Computed values

the gas-phase reaction MnCp(CO)2(NCMe) → MnCp(CO)(NCMe) + CO, NCMe: acetonitrile
functional: r2SCAN-D4//PBE0-D3(BJ)
remark: this method missed its lab check
bond dissociation enthalpy at 298 K: 201.4 kJ mol⁻¹